At the rev-vdW-DF2 level, Al(CH3) adsorbed on Al-terminated D023-ZrAl3(110) shows a shortest bond from adsorbate Al to surface Al of 2.56 Å, a Al-C bond length within the adsorbate of 1.98 Å and a C-H bond length within the adsorbate of 1.10 Å.